Formula & Symmetry & Case & Theory & Remark & Result \\
\hline
zinc-blende GaP & F-43m & C on Ga's site, in the growth that favours it most, with chemical potentials relative to the elements of 0 eV for C and -1.05 eV for Ga & r2SCAN with HSE06 band edges & not checked against measurements & formation energy with Fermi level at valence band top (charge +1) 2.90 eV; formation energy with Fermi level at valence band top (charge 0) 3.91 eV; formation energy with Fermi level at valence band top (charge -1) 5.29 eV; formation energy with Fermi level in mid gap 3.91 eV \\
2H-MoS₂ & - & substitutional gold on the molybdenum site, growth conditions chosen to minimise the dopant's formation energy, chemical potentials of -0.18 eV (Au) and -2.97 eV (Mo) referenced to the elements & r2SCAN+rVV10 with HSE06 band edges & not checked against measurements & formation energy with Fermi level at valence band top (charge +1) 4.12 eV; formation energy with Fermi level at valence band top (charge 0) 4.25 eV; formation energy with Fermi level at valence band top (charge -1) 5.02 eV; formation energy with Fermi level in mid gap 4.25 eV \\
beta-SiC & - & substitutional niobium on the carbon site, growth conditions chosen to minimise the dopant's formation energy, chemical potentials of -1.08 eV (Nb) and -0.33 eV (C) referenced to the elements & r2SCAN with HSE06 band edges & not converged with the cell's size; an unsure finite-size correction; not checked against measurements & formation energy with Fermi level at valence band top (charge +3) 5.70 eV \\
rhombohedral GaInZnO₄ & No. 160 & substitutional hafnium on the gallium site, growth conditions chosen to minimise the dopant's formation energy, chemical potentials of -5.26 eV (Hf) and -0.8 eV (Ga) referenced to the elements & r2SCAN with HSE06 band edges + a hydrogenic model with r2SCAN's band mass & not checked against measurements & formation energy with Fermi level at valence band top (charge 0) 1.07 eV \\